r²SCAN+D3(BJ) gives La on the Zr site in scheelite-type zirconium orthosilicate (1 in 4) an energy of substitution of 3.3 eV. r2SCAN gives Al on the Sn site (site 1 of 3) in Sn2PtLa in #11 (1 in 16) an energy of substitution of -0.3 eV.